Simulation summary

r²SCAN+rVV10//rev-vdW-DF2 run on splitting of chemisorbed TaHBr4 into adsorbed TaBr4 and a hydrogen adatom on Al-terminated Al3Ta(110) (remark: this method puts whole depositions too far uphill) finished: reaction energy with each species adsorbed separately = 0.04 eV